{"formula": "alpha-Al2O3", "sg": "R-3c", "case": "complex formed by carbon replacing aluminum and fluorine replacing oxygen, in its lowest form at each charge", "xc": "HSE06 hybrid DFT", "remark": "not checked against measurements", "lowest principal value of the elastic dipole (positive if it expands the crystal) (charge 0) [eV]": -1.6, "middle principal value of the elastic dipole (positive if it expands the crystal) (charge 0) [eV]": -0.8, "highest principal value of the elastic dipole (positive if it expands the crystal) (charge 0) [eV]": 6.8}
{"formula": "In vacancy with added H near the amorphous HfO2/amorphous In2O3 interface", "case": "3.0 Å into the amorphous In2O3 from interface 1", "xc": "HSE06 hybrid DFT", "remark": "one site in one model", "net spin moment (charge state -2) [μB]": 0.00, "length of the H atom's shortest bond, to O (charge state -2) [Å]": 0.971, "intrinsic atomic orbital (IAO) charge of the H atom (charge state -2) [e]": 0.38}